Computed values

With PBEsol, we obtain for ScPd6Sn2 (P-62m) a lowest optical phonon frequency at Γ (imaginary shown as negative) of 51.28 cm-1.
With PBEsol, we obtain for monoclinic AgLuCa2Te4 (P2/m) a Debye characteristic temperature from elastic data of 208.1 K.
With r²SCAN, we obtain for tetragonal ZrHf3O8 (I-42m) ((001)-plane biaxial strain: -1%) (remark: without LO-TO splitting) a top zone-centre optical mode of 735 cm-1.
With PBEsol, we obtain for Pb5ZnSe6 (C2/m) (+2% uniaxial strain along [001]) (remark: doubtful) a harmonic average of the effective mass of holes over crystal directions of 0.233 m₀.